DFT results

crystal  symmetry  system  method  remark  result
ZnGa₂ZrN₄  #82  -  r²SCAN+D3(BJ)  doubtful  orientationally averaged effective hole mass (harmonic average) 1.064 mₑ
TiAl3-type VPd₃  -  +1.5% shear strain between [100] and [001]  MEAM (force field)  -  lowest Γ-point phonon frequency excluding acoustic modes (imaginary reported as negative) 155.6 cm-1
BaAl2SiSe6  P1  +2.4% biaxial strain in the (010) plane, other dimensions held  evGW0@PBEsol  -  computed smallest valence-to-conduction band gap at the same k-point 3.991 eV
Sn₂GePb₅  #6  -  PET-OMat-S (machine-learned potential)  without LO-TO splitting  ω_max(Γ) 160 cm-1
CsMgBi  P4/nmm  -  DFT (r2SCAN)  -  atomic volume 38.7 Å3/atom
GaO  #71  at 8 GPa  DFT (r2SCAN)  -  atomic volume 12.6 Å3/atom
WRuSiGe₃  #8  -  DFT (PBEsol)  -  atomic volume 14.4 Å3/atom
NaLiMgTe₂  #156  -  MS1  -  orientationally averaged effective hole mass (harmonic average) 0.709 mₑ
Cs₂ZnCl₃F₂  #38  -  hybrid DFT (HSE06)  -  D(E) averaged from about 0.4 eV below to about 0.4 eV above EF 0.486 states/eV per atom; highest Gamma-point phonon wavenumber of the calculated cell 397.7 cm-1
Ba₂CuAuO₄  #123  -  DFT (PBEsol)  -  D(E) averaged from about 0.2 eV below to about 0.2 eV above EF 0.636 states/eV per atom; near-EF spin polarization -27.73 %; maximum atom-resolved spin moment 0.149 μ_B
MgRuO₄  #30  -  DFT (r2SCAN)  -  unit-cell parameter a 5.031 Å; b-axis lattice constant 4.495 Å; c-axis length 5.566 Å; crystallographic density Dx 4.997 g/cc; mean distance to the closest neighbouring atom 1.877 Å
ordered K₀.₅Li₀.₅CuBr₂  #23  -  GW (G0W0@r²SCAN)  -  computed band gap 3.70 eV
cubic PbTiO3  Pm-3m  -  vdW-DF3-opt1  -  lowest Γ-point phonon frequency excluding acoustic modes (imaginary reported as negative) -139.3 cm-1
GaAsS₄  #82  -  DFT (PBEsol)  -  c33 42.00 GPa; c44 24.43 GPa; ν (Hill average) 0.224; longitudinal wave velocity of the polycrystalline aggregate 3.450 km/s; S-wave velocity of the polycrystalline material 2.058 km/s; elastic Debye temperature θD 237.9 K
Ga3PSb2  I-4m2  at 1.5 GPa  M06-SX  -  computed smallest valence-to-conduction band gap at the same k-point 1.020 eV
HfSiS₄  #141  -  DFT (LDA)  -  one-third of the trace of the high-frequency dielectric tensor 8.756; long-wavelength refractive index n∞ averaged over polarisation directions 2.959; linear birefringence (e-ray index minus o-ray index) 0.240
Mg₂Y₃Lu  #123  -  hybrid DFT (HSE06)  -  lowest Γ-point phonon frequency excluding acoustic modes (imaginary reported as negative) 48.00 cm-1
Na2HgGeSe4  I-42m  -  PET-OMAD-S (machine-learned potential)  without LO-TO splitting  ω_max(Γ) 264 cm-1
Mo₂AlC  #194  on the lattice of Ta2AlC  DFT (r2SCAN)  -  mean distance to the closest neighbouring atom 2.330 Å; average distance from the Mo site to its 3 nearest neighbors 2.143 Å
L21 TaFe₂Al  -  -  DFT (r2SCAN)  -  lowest Γ-point phonon frequency excluding acoustic modes (imaginary reported as negative) 222.8 cm-1; κl,avg (300 K) 34.53 W/m·K; average κL at 300 K (isotopically pure) 35.05 W/m·K
Ga₂STe₂  #44  at 4 GPa  HLE17  -  computed smallest valence-to-conduction band gap at the same k-point 2.001 eV
InVSe₂  #187  -  hybrid DFT (HSE06)  -  D(E) averaged from about 0.4 eV below to about 0.4 eV above EF 0.425 states/eV per atom
NbMoGe₂  #44  -  PET-OMat-S (machine-learned potential)  without LO-TO splitting  ω_max(Γ) 277 cm-1
CdI2-type NiO₂  -  +1.5% uniaxial strain along [1-100]  optPBE-vdW  -  atomic volume 10.3 Å3/atom